Simulation summary

Q: What does TM give for a two-dimensional (2D) nanosheet of TiSn4S8Se2 [C2/m, monoclinic] (2 layers)?
A: The ionization potential is 6.13 eV.

Task: estimate the r²SCAN result for the neutral Se_Ga defect (next to 1 Ga, 1 S and 2 Se) in a sheet of Ga2SeS (32-atom cell) (remark: doubtful).
Answer: ionization potential 5.62 eV

Task: estimate the PBEsol result for the (11-20) surface of Ga3N2P [P3m1] (6.8 Å film).
Answer: ionization potential 5.23 eV

Q: What does LDA give for the (11-20) surface of SrZnBiH [P3m1] (13.5 Å film)?
A: The ionization potential is 4.50 eV.